Relaxed structures from a DFT study of interstitial H in amorphous In-Ga-Sn oxide (In:Ga:Sn = 1:1:1)

They can include metastable forms and reference structures, such as a clean host or a free molecule. Learned potentials proposed many of the starting structures, and made any amorphous part.

A periodic cell (Ga19HIn19O95Sn19, charge +1), relaxed in r2SCAN:
153
Lattice="12.4022 0 0 0 12.4022 0 0 0 12.4022" pbc="T T T"
O 9.037 2.248 0.01
O 1.664 4.515 0.002
O 8.614 11.884 0.007
In 9.635 4.386 0.135
O 2.513 7.582 0.136
O 12.341 7.175 0.217
O 3.624 10.548 0.23
O 3.666 2.614 0.368
O 6.403 10.281 0.645
Sn 7.322 1.46 0.665
Sn 1.639 2.577 0.697
O 10.315 9.556 0.884
O 1.279 0.434 1.003
Ga 10.737 7.735 1.043
Sn 5.077 4.006 1.118
Ga 4.974 11.383 1.15
Ga 11.792 0.671 1.238
O 7.494 7.384 1.215
O 12.026 2.508 1.403
In 1.321 6.148 1.471
O 4.785 7.699 1.619
In 3.008 9.14 1.625
Ga 9.122 11.265 1.686
O 4.055 0.308 2.047
O 6.112 2.485 2.003
O 9.064 4.52 2.137
O 3.461 4.746 2.241
O 7.872 0.379 2.277
In 6.592 8.992 2.263
O 10.69 12.062 2.252
O 5.97 5.331 2.498
O 12.224 7.751 2.62
O 1.961 2.545 2.701
O 9.828 7.151 2.686
O 1.664 10.345 2.727
O 0.117 4.939 2.826
Sn 7.889 6.114 2.75
O 8.446 10.037 2.845
O 4.735 10.098 2.847
O 2.447 7.484 2.895
In 2.128 0.043 2.972
Ga 5.065 1.414 3.053
Sn 4.224 6.411 3.214
Sn 12.395 2.848 3.523
O 0.366 0.759 3.824
O 10.52 2.313 3.776
Ga 9.308 3.69 3.886
Sn 11.47 6.325 3.915
O 7.492 7.875 3.905
Sn 0.838 8.963 3.919
Ga 2.84 3.661 3.978
Ga 7.794 0.837 4.074
Sn 9.471 8.894 4.189
O 11.341 9.887 4.236
O 4.281 2.503 4.311
O 7.784 2.647 4.33
O 5.989 0.441 4.353
In 11.111 12.095 4.359
O 8.131 5.181 4.531
Ga 4.069 10.425 4.583
O 3.175 5.342 4.666
O 3.374 12.171 4.755
O 10.678 4.758 4.919
O 4.973 7.158 4.948
O 9.067 12.245 4.877
O 1.269 3.346 5.026
O 0.518 7.301 5.026
O 2.475 9.487 5.161
O 10.207 7.314 5.29
O 5.392 9.954 5.75
Sn 4.7 1.102 5.846
Ga 6.954 3.574 5.763
In 6.654 8.225 5.847
O 8.632 9.637 5.85
H 2.154 11.689 6.165
Sn 9.383 5.692 6.301
O 5.482 4.49 6.407
Sn 4.008 5.954 6.375
O 11.172 11.759 6.51
O 6.369 1.998 6.718
O 8.454 3.921 6.746
Sn 9.085 11.453 6.747
Ga 0.758 7.235 6.816
O 7.762 6.707 6.884
O 3.412 2.098 7.022
O 11.495 2.473 6.992
In 1.107 3.359 7.126
Ga 2.354 9.535 7.063
O 1.869 11.381 7.05
O 2.632 7.476 7.159
O 0.425 5.582 7.344
O 4.56 12.163 7.327
O 0.531 8.992 7.435
O 7.188 11.773 7.385
O 2.942 4.728 7.613
O 9.229 0.947 7.693
O 5.158 6.811 7.823
Sn 5.619 10.55 7.751
Sn 11.731 0.682 7.941
O 6.746 8.954 7.864
In 9.822 3.113 8.104
O 1.117 1.454 8.232
In 4.606 3.425 8.229
O 10.153 5.199 8.156
O 3.848 9.667 8.226
In 2.852 0.439 8.304
Ga 6.783 6.068 8.34
Sn 7.288 1.136 8.449
O 10.447 7.94 8.499
O 9.666 10.507 8.452
Sn 11.504 9.692 8.678
In 8.527 8.697 8.808
Ga 1.423 5.585 8.939
In 3.797 7.654 9.122
O 5.528 1.641 9.244
O 6.143 4.577 9.198
O 12.259 11.538 9.244
O 0.88 3.887 9.25
O 11.002 1.786 9.631
O 8.249 2.679 9.552
O 7.96 6.784 9.583
O 0.325 6.839 9.842
In 10.703 6.28 9.886
O 5.667 10.877 9.878
O 2.258 8.984 9.991
O 7.942 0.02 10.061
O 3.571 3.157 10.101
O 2.844 6.032 10.062
Ga 12.208 3.056 10.402
O 3.041 12.302 10.361
Ga 7.135 3.82 10.537
O 11.492 9.168 10.625
In 3.836 10.219 10.608
O 8.093 9.229 10.846
In 9.632 0.862 10.914
O 4.924 8.166 10.879
O 10.96 4.306 10.959
In 4.543 1.556 11.087
Ga 3.081 4.553 11.136
Sn 0.93 8.214 11.227
Sn 7.172 10.944 11.249
In 1.075 12.158 11.193
O 0.909 1.913 11.325
In 7.865 7.194 11.611
O 7.797 5.008 11.749
O 6.205 2.886 11.898
O 11.337 12.236 11.934
O 9.895 6.69 12.018
O 4.582 5.328 12.076
O 0.866 10.19 12.143
Ga 11.401 10.329 12.086
O 5.862 0.232 12.252
Ga 4.341 7.16 12.263

A periodic cell (Ga19HIn19O95Sn19, charge +1), relaxed in HSE06:
153
Lattice="12.4022 0 0 0 12.4022 0 0 0 12.4022" pbc="T T T"
O 1.686 4.524 0.045
O 8.602 11.889 0.011
In 9.615 4.381 0.113
O 2.505 7.59 0.143
O 12.34 7.223 0.234
O 3.634 10.51 0.235
O 3.664 2.61 0.363
O 6.405 10.303 0.649
Sn 7.306 1.459 0.664
Sn 1.648 2.582 0.708
O 10.33 9.57 0.868
O 1.294 0.442 1.011
Ga 10.712 7.75 1.011
Sn 5.087 3.996 1.126
Ga 4.96 11.379 1.144
O 7.513 7.394 1.193
Ga 11.814 0.672 1.265
O 12.045 2.507 1.404
In 1.293 6.178 1.483
O 4.798 7.684 1.622
In 3.031 9.113 1.653
Ga 9.119 11.287 1.688
O 6.091 2.463 2.001
O 4.051 0.289 2.065
O 9.076 4.546 2.11
In 6.599 8.991 2.239
O 7.875 0.399 2.273
O 3.528 4.687 2.286
O 10.683 12.077 2.259
O 6.004 5.34 2.467
O 12.253 7.759 2.645
O 1.954 2.562 2.706
Sn 7.906 6.133 2.727
O 9.846 7.177 2.667
O 1.685 10.322 2.74
O 0.109 4.96 2.834
O 8.456 10.034 2.821
O 2.479 7.427 2.879
O 4.737 10.079 2.85
In 2.127 0.023 2.979
Ga 5.053 1.401 3.067
Sn 4.245 6.377 3.214
Sn 0.001 2.869 3.505
O 0.351 0.758 3.774
O 10.535 2.364 3.771
Ga 9.308 3.723 3.877
Sn 11.466 6.349 3.916
O 7.491 7.89 3.88
Sn 0.816 8.981 3.939
Ga 2.849 3.642 4
Ga 7.794 0.862 4.068
Sn 9.467 8.91 4.172
O 11.338 9.901 4.231
O 4.264 2.462 4.337
O 7.78 2.671 4.321
O 5.997 0.447 4.36
In 11.106 12.108 4.359
O 8.166 5.214 4.493
Ga 4.064 10.405 4.583
O 3.187 5.324 4.675
O 3.381 12.151 4.757
O 10.683 4.799 4.926
O 4.987 7.119 4.945
O 9.068 12.279 4.878
O 1.257 3.333 5.029
O 0.49 7.327 5.046
O 2.462 9.472 5.163
O 10.182 7.334 5.267
Ga 6.948 3.533 5.788
In 6.656 8.221 5.824
O 8.627 9.67 5.81
O 5.378 9.933 5.756
Sn 4.715 1.073 5.865
H 2.175 11.653 6.168
Sn 9.367 5.706 6.277
O 5.474 4.455 6.41
Sn 4.014 5.931 6.377
O 11.158 11.799 6.494
O 6.397 1.952 6.718
O 8.468 3.926 6.706
Sn 9.079 11.46 6.733
Ga 0.769 7.231 6.825
O 7.736 6.688 6.857
O 3.456 2.069 7.05
O 11.448 2.502 7.031
In 1.046 3.376 7.119
Ga 2.365 9.508 7.071
O 1.896 11.348 7.051
O 2.634 7.463 7.159
O 4.564 12.143 7.345
O 0.424 5.589 7.372
O 7.194 11.754 7.413
O 0.535 8.981 7.468
O 2.936 4.714 7.603
O 9.231 0.93 7.71
O 5.138 6.796 7.823
O 6.767 8.955 7.833
Sn 5.619 10.53 7.752
Sn 11.685 0.702 7.944
O 1.097 1.437 8.132
In 9.787 3.14 8.109
O 10.113 5.224 8.15
In 4.589 3.426 8.244
O 3.862 9.638 8.232
In 2.828 0.428 8.288
Ga 6.769 6.079 8.333
O 9.674 10.492 8.409
Sn 7.293 1.117 8.463
O 10.44 7.956 8.542
Sn 11.504 9.702 8.68
In 8.522 8.714 8.821
Ga 1.427 5.563 8.958
In 3.794 7.638 9.131
O 0.864 3.867 9.245
O 6.142 4.576 9.181
O 12.226 11.558 9.228
O 5.553 1.659 9.262
O 8.235 2.684 9.528
O 7.912 6.823 9.573
O 10.989 1.782 9.653
In 10.723 6.28 9.872
O 0.339 6.818 9.88
O 5.668 10.856 9.889
O 2.271 8.97 10.001
O 7.949 0.02 10.076
O 3.579 3.166 10.118
O 2.853 6.01 10.061
O 3.025 12.299 10.343
Ga 12.196 3.05 10.41
Ga 7.119 3.814 10.522
O 11.527 9.19 10.619
In 3.835 10.209 10.611
O 8.086 9.243 10.847
In 9.636 0.851 10.936
O 4.904 8.152 10.882
O 10.962 4.31 10.966
In 4.545 1.568 11.083
Ga 3.091 4.553 11.166
Sn 0.935 8.226 11.23
In 1.079 12.177 11.206
O 0.912 1.923 11.338
Sn 7.169 10.948 11.252
In 7.878 7.194 11.594
O 7.814 5.013 11.701
O 6.207 2.901 11.912
O 9.9 6.702 11.984
O 11.343 12.246 11.953
O 4.577 5.326 12.105
O 0.878 10.217 12.123
Ga 11.421 10.341 12.083
O 5.852 0.243 12.252
Ga 4.33 7.158 12.272
O 9.004 2.246 12.396

A periodic cell (Ga19HIn19O95Sn19, charge -1), relaxed in r2SCAN:
153
Lattice="12.4022 0 0 0 12.4022 0 0 0 12.4022" pbc="T T T"
O 9.033 2.228 0.008
O 1.71 4.585 0.043
O 8.557 11.887 0.001
O 2.502 7.599 0.138
In 9.725 4.34 0.174
O 12.349 7.273 0.323
O 3.583 10.422 0.309
O 3.645 2.638 0.375
O 6.332 10.223 0.571
Sn 7.34 1.388 0.676
Sn 1.613 2.654 0.745
O 10.298 9.65 0.838
O 1.231 0.505 1.018
Sn 5.128 3.971 1.097
Ga 10.728 7.822 1.067
Ga 4.923 11.334 1.148
Ga 11.753 0.76 1.174
O 7.528 7.366 1.201
O 11.955 2.602 1.489
In 1.339 6.19 1.493
O 4.832 7.664 1.599
Ga 9.154 11.23 1.664
In 2.995 9.047 1.765
O 4.02 0.298 2.003
O 6.097 2.423 2.002
O 9.107 4.477 2.155
In 6.551 8.962 2.21
O 10.657 12.164 2.219
O 7.875 0.359 2.299
O 3.576 4.645 2.278
O 6.054 5.297 2.474
O 1.937 2.578 2.714
Sn 7.955 6.1 2.729
O 9.85 7.161 2.66
O 12.232 7.984 2.721
O 1.688 10.331 2.724
O 0.112 5.045 2.833
O 8.327 10.029 2.762
O 2.548 7.29 2.876
O 4.739 10.073 2.873
In 2.067 0.016 2.955
Ga 5.024 1.364 3.057
Sn 4.318 6.344 3.212
Sn 12.376 2.894 3.557
O 0.341 0.831 3.833
Ga 2.874 3.684 3.926
Ga 9.312 3.71 3.936
Sn 11.527 6.473 3.939
O 7.464 7.839 3.881
O 10.519 2.334 3.955
Ga 7.751 0.829 4.08
Sn 0.568 9.363 4.116
O 10.939 10 4.095
Sn 9.296 8.902 4.173
O 4.266 2.495 4.322
O 7.759 2.646 4.329
O 5.962 0.455 4.387
In 11.054 12.187 4.357
O 8.207 5.202 4.53
Ga 4.074 10.432 4.623
O 3.409 12.202 4.649
O 3.307 5.297 4.692
O 10.778 4.833 4.924
O 5.055 7.132 4.947
O 9.003 12.216 4.874
O 1.289 3.476 4.978
O 0.506 7.526 5.058
H 0.517 10.836 5.054
O 10.162 7.36 5.28
O 2.574 9.539 5.303
Sn 4.555 1.085 5.825
Ga 6.992 3.505 5.81
O 5.439 9.976 5.752
In 6.662 8.228 5.869
O 8.477 9.624 5.858
Sn 9.463 5.681 6.317
Sn 4.106 5.95 6.394
O 5.664 4.574 6.489
O 11.092 11.771 6.508
O 8.583 3.833 6.672
O 6.199 2.029 6.768
Ga 1.002 7.322 6.767
Sn 9.037 11.454 6.756
O 7.835 6.695 6.935
O 11.958 2.192 7.027
O 3.239 2.074 7.068
In 1.281 3.509 7.053
O 2.796 7.377 7.14
Ga 2.2 10.03 7.056
O 0.55 5.683 7.336
O 1.626 11.764 7.269
O 4.469 12.13 7.274
O 7.121 11.74 7.408
O 9.026 1.009 7.526
O 0.601 9.027 7.5
O 3.07 4.654 7.563
Sn 12.279 0.344 7.838
Sn 5.553 10.528 7.753
In 10.002 2.877 7.916
O 5.197 6.753 7.917
O 6.638 8.899 7.908
O 10.295 5.018 8.103
In 4.637 3.39 8.246
O 3.705 9.785 8.213
Ga 6.804 5.957 8.324
Sn 7.212 1.114 8.447
O 9.591 10.367 8.377
In 2.986 0.511 8.497
O 10.394 7.806 8.466
Sn 11.423 9.536 8.692
In 8.454 8.598 8.759
Ga 1.308 5.627 9.034
In 3.739 7.698 9.055
O 1.143 1.132 9.189
O 5.408 1.523 9.239
O 0.89 3.86 9.163
O 6.197 4.482 9.233
O 12.055 11.343 9.297
O 10.962 1.766 9.517
O 8.244 2.59 9.561
O 8.028 6.657 9.589
In 10.621 6.175 9.88
O 5.624 10.833 9.878
O 2.82 6.015 10.026
O 0.235 6.819 9.954
O 2.23 8.951 10.015
O 7.932 12.355 10.011
O 3.58 3.149 10.125
Ga 12.183 2.979 10.268
Ga 7.218 3.766 10.572
O 3.151 12.287 10.553
O 11.384 9.078 10.664
In 3.795 10.191 10.683
In 9.585 0.922 10.815
O 4.881 8.157 10.833
O 8.06 9.165 10.809
O 10.979 4.272 10.938
In 1.017 12.321 11.035
Ga 3.103 4.57 11.141
In 4.53 1.537 11.165
Sn 7.154 10.9 11.222
Sn 0.886 8.268 11.272
O 0.716 2.035 11.502
In 7.911 7.141 11.613
O 7.866 4.953 11.786
O 6.218 2.857 11.907
O 11.279 12.32 11.878
O 0.812 10.308 12.008
Ga 11.363 10.415 11.983
O 4.598 5.338 12.084
O 9.931 6.674 12.056
Ga 4.321 7.18 12.243
O 5.853 0.203 12.267

A periodic cell (Ga19HIn19O95Sn19, charge -1), relaxed in HSE06:
153
Lattice="12.4022 0 0 0 12.4022 0 0 0 12.4022" pbc="T T T"
O 8.991 2.219 0
In 9.684 4.307 0.142
O 1.722 4.625 0.106
O 2.465 7.62 0.169
O 12.294 7.358 0.343
O 3.586 10.404 0.318
O 3.631 2.655 0.378
O 6.327 10.239 0.548
Sn 7.31 1.381 0.676
Sn 1.609 2.696 0.773
O 10.277 9.68 0.774
Ga 10.593 7.829 0.913
O 1.237 0.52 1.027
Sn 5.137 3.965 1.107
O 7.577 7.378 1.15
Ga 4.916 11.338 1.143
Ga 11.764 0.77 1.195
O 11.973 2.604 1.504
In 1.27 6.281 1.541
O 4.856 7.66 1.592
Ga 9.153 11.248 1.636
In 3.029 9.043 1.799
O 4.024 0.291 2.029
O 6.08 2.412 2.008
O 9.132 4.514 2.122
In 6.568 8.961 2.159
O 10.645 12.179 2.212
O 7.869 0.372 2.291
O 3.647 4.603 2.33
O 6.097 5.318 2.436
O 9.901 7.21 2.594
O 1.935 2.596 2.732
Sn 7.988 6.129 2.693
O 8.338 10.031 2.716
O 12.383 7.946 2.78
O 1.736 10.327 2.772
O 0.117 5.055 2.856
O 2.619 7.266 2.879
O 4.758 10.069 2.871
In 2.067 0.013 2.962
Ga 5.019 1.363 3.084
Sn 4.367 6.322 3.215
Sn 12.391 2.908 3.564
O 0.328 0.823 3.812
O 7.481 7.853 3.824
Ga 9.317 3.741 3.921
Sn 11.539 6.5 3.943
O 10.537 2.396 3.95
Ga 2.888 3.683 3.952
O 10.969 9.987 4.041
Ga 7.757 0.849 4.068
Sn 9.31 8.924 4.121
Sn 0.612 9.336 4.152
O 7.762 2.667 4.327
In 11.065 12.144 4.343
O 5.973 0.479 4.412
O 4.254 2.472 4.361
O 8.253 5.237 4.483
Ga 4.072 10.428 4.617
O 3.367 5.285 4.708
O 3.418 12.198 4.657
O 10.801 4.881 4.943
O 5.091 7.122 4.944
O 9.019 12.252 4.865
O 1.295 3.472 4.996
O 0.466 7.526 5.14
H 0.503 10.782 5.112
O 10.134 7.381 5.223
O 2.58 9.532 5.322
O 5.427 9.979 5.749
Ga 7.008 3.482 5.835
In 6.689 8.258 5.819
O 8.462 9.665 5.769
Sn 4.547 1.069 5.851
Sn 9.469 5.695 6.293
Sn 4.137 5.958 6.403
O 5.782 4.657 6.537
O 11.076 11.787 6.49
O 8.621 3.833 6.634
Sn 9.02 11.462 6.731
O 6.17 2.047 6.791
Ga 1.01 7.301 6.819
O 7.856 6.715 6.904
O 3.231 2.034 7.106
O 11.982 2.176 7.074
In 1.293 3.52 7.07
Ga 2.197 10.002 7.079
O 2.805 7.358 7.152
O 1.609 11.734 7.29
O 4.467 12.124 7.301
O 0.582 5.664 7.401
O 7.108 11.745 7.401
O 9.008 1.01 7.524
O 3.126 4.611 7.514
O 0.604 9.005 7.558
Sn 5.546 10.516 7.745
Sn 12.271 0.318 7.841
O 6.652 8.912 7.848
In 10.008 2.87 7.9
O 5.188 6.766 7.928
O 10.283 5.017 8.09
Ga 6.775 5.893 8.226
O 3.706 9.771 8.226
In 4.624 3.361 8.28
O 9.554 10.305 8.293
In 2.959 0.473 8.51
Sn 7.207 1.098 8.458
O 10.383 7.794 8.487
In 8.427 8.55 8.736
Sn 11.386 9.531 8.676
Ga 1.276 5.605 9.113
In 3.73 7.674 9.071
O 1.119 1.059 9.232
O 0.896 3.831 9.183
O 6.171 4.462 9.226
O 5.424 1.521 9.267
O 11.946 11.344 9.268
O 10.928 1.801 9.54
O 7.955 6.63 9.537
O 8.217 2.574 9.559
In 10.613 6.161 9.864
O 5.627 10.802 9.877
O 2.82 5.984 10.035
O 0.22 6.801 10.017
O 2.244 8.93 10.047
O 7.945 12.329 9.997
O 3.578 3.15 10.152
Ga 12.171 2.971 10.289
Ga 7.184 3.746 10.557
O 11.404 9.1 10.647
O 3.167 12.279 10.562
In 3.804 10.174 10.696
In 9.567 0.925 10.816
O 8.031 9.143 10.776
O 4.852 8.135 10.851
O 10.984 4.281 10.961
In 1.051 12.357 11.1
In 4.516 1.542 11.176
Ga 3.102 4.56 11.186
Sn 7.161 10.881 11.201
Sn 0.87 8.294 11.282
O 0.746 2.069 11.52
In 7.839 7.106 11.545
O 7.855 4.938 11.752
O 6.204 2.863 11.926
O 9.878 6.693 11.943
Ga 11.364 10.453 11.944
O 11.276 12.355 11.885
O 0.807 10.352 11.978
O 4.587 5.339 12.116
O 5.832 0.217 12.274
Ga 4.279 7.174 12.263
O 8.53 11.897 12.389

A periodic cell (Ga19HIn19O95Sn19, charge +1), relaxed in r2SCAN:
153
Lattice="12.4022 0 0 0 12.4022 0 0 0 12.4022" pbc="T T T"
O 9.05 2.226 0.031
O 1.7 4.589 0.034
O 8.553 11.904 0.013
O 2.497 7.611 0.138
In 9.702 4.346 0.196
O 12.334 7.252 0.266
O 3.6 10.487 0.311
O 3.653 2.611 0.406
Sn 7.349 1.392 0.682
Sn 1.608 2.658 0.719
O 6.367 10.252 0.66
O 10.326 9.638 0.865
O 1.206 0.494 0.96
Ga 10.714 7.793 1.043
Ga 11.722 0.76 1.096
Sn 5.113 3.993 1.089
O 7.528 7.368 1.248
Ga 4.949 11.367 1.166
O 11.964 2.573 1.487
In 1.316 6.207 1.486
O 4.823 7.681 1.596
In 3.025 9.081 1.703
Ga 9.159 11.232 1.659
O 6.105 2.451 1.997
O 4.02 0.25 2.127
O 9.124 4.488 2.198
O 10.677 12.156 2.203
O 7.83 0.33 2.313
O 3.53 4.694 2.257
In 6.601 8.972 2.274
O 6.024 5.305 2.486
O 1.952 2.543 2.697
O 9.851 7.161 2.69
O 12.231 7.824 2.652
O 1.655 10.327 2.736
In 2.02 0.029 2.84
O 0.125 4.979 2.819
Sn 7.936 6.091 2.777
O 8.45 10.02 2.828
O 2.508 7.406 2.906
O 4.705 10.048 2.92
Ga 5.03 1.427 3.047
Sn 4.292 6.384 3.203
Sn 0.001 2.847 3.553
O 0.413 0.778 3.926
O 10.546 2.262 3.95
Ga 2.858 3.711 3.909
Ga 9.32 3.655 3.948
Sn 11.49 6.351 3.918
O 7.521 7.856 3.918
Sn 0.704 9.09 3.975
Ga 7.715 0.799 4.095
Sn 9.451 8.904 4.208
O 11.26 9.975 4.231
O 4.236 2.493 4.325
O 7.762 2.614 4.33
In 11.016 12.282 4.332
O 5.896 0.442 4.39
O 8.153 5.152 4.57
Ga 4.023 10.324 4.632
O 3.28 5.333 4.673
O 3.244 12.156 4.788
O 10.731 4.757 4.926
O 5.049 7.168 4.931
O 8.986 12.195 4.874
O 1.295 3.472 4.97
O 0.525 7.373 5.022
O 10.211 7.309 5.292
O 2.344 9.63 5.263
H 2.551 12.064 5.506
Ga 7.032 3.602 5.773
O 5.366 9.923 5.771
Sn 4.682 1.204 5.881
In 6.705 8.223 5.866
O 8.581 9.623 5.862
Sn 9.467 5.665 6.36
Sn 4.106 5.973 6.375
O 5.611 4.55 6.45
O 11.124 11.776 6.451
O 8.613 3.817 6.683
O 6.306 2.07 6.762
Ga 0.988 7.287 6.758
Sn 9.066 11.464 6.772
O 7.824 6.672 6.941
O 11.972 2.201 6.999
O 3.289 2.111 7.066
In 1.28 3.531 7.053
O 2.789 7.441 7.092
Ga 2.141 9.988 7.126
O 1.692 11.801 7.056
O 4.486 12.141 7.207
O 0.53 5.665 7.338
O 7.125 11.751 7.386
O 0.554 9.004 7.453
O 9.061 0.99 7.565
O 3.056 4.7 7.562
Sn 12.335 0.344 7.753
Sn 5.558 10.542 7.754
In 10.031 2.868 7.92
O 5.189 6.772 7.911
O 6.67 8.925 7.882
O 10.303 5.018 8.132
O 3.687 9.822 8.196
In 4.63 3.458 8.27
Ga 6.804 6.013 8.367
O 9.605 10.417 8.421
In 3.053 0.529 8.48
Sn 7.224 1.126 8.45
O 10.354 7.822 8.467
Sn 11.412 9.528 8.691
In 8.449 8.654 8.825
Ga 1.267 5.63 9.049
In 3.722 7.702 9.045
O 1.193 1.111 9.11
O 5.381 1.525 9.199
O 0.892 3.858 9.177
O 6.213 4.508 9.233
O 12.191 11.309 9.194
O 10.983 1.782 9.527
O 8.245 2.592 9.577
O 8.023 6.698 9.624
In 10.591 6.198 9.899
O 0.204 6.861 9.911
O 5.619 10.83 9.879
O 2.785 6.043 10.025
O 2.22 8.967 9.987
O 7.898 12.37 10.031
O 3.588 3.175 10.138
Ga 12.158 3.022 10.292
O 3.155 12.295 10.533
Ga 7.217 3.775 10.578
O 11.369 9.103 10.661
In 3.779 10.205 10.68
In 9.567 0.95 10.789
O 4.858 8.178 10.83
O 8.034 9.182 10.863
O 10.967 4.304 10.967
In 1.005 12.321 10.961
Ga 3.083 4.598 11.13
In 4.534 1.553 11.154
Sn 0.88 8.275 11.25
Sn 7.135 10.918 11.252
O 0.72 2.03 11.467
In 7.876 7.145 11.653
O 7.839 4.957 11.813
O 11.267 12.305 11.827
O 6.218 2.847 11.9
O 0.826 10.305 11.998
Ga 11.374 10.408 12.001
O 4.591 5.347 12.069
O 9.898 6.676 12.071
Ga 4.319 7.184 12.236
O 5.835 0.207 12.289

A periodic cell (Ga19HIn19O95Sn19, charge +1), relaxed in HSE06:
153
Lattice="12.4022 0 0 0 12.4022 0 0 0 12.4022" pbc="T T T"
O 9.011 2.229 0.027
O 8.531 11.913 0.019
O 1.717 4.595 0.068
O 2.487 7.621 0.143
In 9.68 4.341 0.185
O 12.333 7.31 0.284
O 3.603 10.45 0.317
O 3.648 2.608 0.396
Sn 7.329 1.385 0.686
Sn 1.615 2.661 0.726
O 6.362 10.269 0.661
O 10.337 9.662 0.845
O 1.212 0.503 0.97
Ga 10.688 7.814 1.012
Ga 11.734 0.764 1.103
Sn 5.118 3.979 1.092
O 7.544 7.373 1.232
Ga 4.931 11.365 1.154
O 11.979 2.573 1.482
In 1.287 6.229 1.491
O 4.835 7.667 1.595
In 3.043 9.053 1.73
Ga 9.16 11.247 1.655
O 6.077 2.426 1.996
O 4.011 0.228 2.142
O 9.139 4.516 2.183
O 10.672 12.173 2.205
O 7.835 0.346 2.312
O 3.59 4.643 2.292
In 6.605 8.969 2.25
O 6.055 5.31 2.455
O 1.944 2.567 2.697
O 9.866 7.191 2.673
O 12.26 7.827 2.677
In 2.01 0.003 2.839
O 0.114 4.997 2.827
Sn 7.949 6.107 2.764
O 8.458 10.015 2.802
O 1.669 10.302 2.753
O 2.542 7.347 2.883
O 4.7 10.023 2.928
Ga 5.012 1.411 3.061
Sn 4.317 6.35 3.199
Sn 0.012 2.865 3.535
O 0.406 0.782 3.893
O 10.565 2.305 3.944
Ga 2.866 3.693 3.931
Ga 9.324 3.682 3.947
Sn 11.486 6.375 3.919
O 7.519 7.868 3.894
Sn 0.679 9.106 3.993
Ga 7.712 0.821 4.087
Sn 9.445 8.915 4.192
O 11.251 9.985 4.226
O 4.214 2.451 4.349
O 7.762 2.635 4.318
In 11.009 12.312 4.326
O 5.902 0.45 4.398
O 8.178 5.176 4.545
Ga 4.015 10.305 4.635
O 3.299 5.317 4.676
O 3.248 12.13 4.794
O 10.737 4.795 4.932
O 5.069 7.128 4.927
O 8.989 12.235 4.878
O 1.287 3.461 4.975
O 0.501 7.397 5.043
O 10.187 7.324 5.273
O 2.326 9.621 5.271
H 2.561 12.042 5.507
Ga 7.039 3.571 5.795
In 6.711 8.217 5.847
O 8.568 9.653 5.819
O 5.353 9.9 5.777
Sn 4.699 1.187 5.902
Sn 9.459 5.667 6.345
Sn 4.115 5.951 6.373
O 11.118 11.806 6.43
O 5.612 4.517 6.456
O 8.65 3.801 6.637
O 6.333 2.033 6.759
Ga 1.001 7.287 6.762
Sn 9.061 11.472 6.757
O 7.811 6.649 6.922
O 11.974 2.197 7.035
O 3.323 2.088 7.087
In 1.248 3.563 7.052
O 2.797 7.417 7.091
Ga 2.14 9.978 7.133
O 1.693 11.79 7.061
O 4.498 12.128 7.223
O 0.534 5.678 7.367
O 7.131 11.732 7.408
O 3.054 4.675 7.537
O 0.558 8.995 7.48
O 9.058 0.978 7.583
Sn 12.343 0.332 7.738
Sn 5.559 10.522 7.751
In 10.022 2.864 7.926
O 5.175 6.759 7.909
O 6.685 8.92 7.856
O 10.267 5.026 8.133
O 3.69 9.805 8.192
In 4.617 3.456 8.283
Ga 6.792 6.021 8.364
O 9.607 10.392 8.37
In 3.047 0.512 8.475
Sn 7.226 1.106 8.461
O 10.343 7.828 8.511
Sn 11.405 9.527 8.688
In 8.438 8.668 8.839
In 3.716 7.69 9.045
O 1.188 1.077 9.111
Ga 1.263 5.626 9.075
O 5.401 1.537 9.21
O 0.874 3.858 9.178
O 6.212 4.504 9.219
O 12.153 11.315 9.166
O 10.954 1.821 9.559
O 8.226 2.582 9.572
O 7.974 6.733 9.618
In 10.607 6.193 9.897
O 0.211 6.853 9.948
O 5.622 10.805 9.883
O 2.794 6.025 10.021
O 2.23 8.961 9.996
O 7.904 12.363 10.041
O 3.596 3.184 10.148
Ga 12.152 3.029 10.312
O 3.164 12.29 10.522
Ga 7.202 3.767 10.569
O 11.397 9.125 10.653
In 3.783 10.195 10.687
In 9.552 0.964 10.799
O 4.835 8.165 10.829
O 8.028 9.195 10.865
O 10.979 4.323 10.996
In 1.013 12.337 10.957
In 4.531 1.56 11.148
Ga 3.089 4.598 11.151
Sn 0.883 8.296 11.253
Sn 7.131 10.922 11.255
O 0.746 2.04 11.467
In 7.884 7.145 11.641
O 7.859 4.962 11.769
O 11.263 12.326 11.831
O 6.214 2.859 11.916
O 9.9 6.698 12.04
O 0.831 10.345 11.963
Ga 11.384 10.432 11.986
O 4.583 5.344 12.093
Ga 4.304 7.181 12.242
O 5.822 0.217 12.29
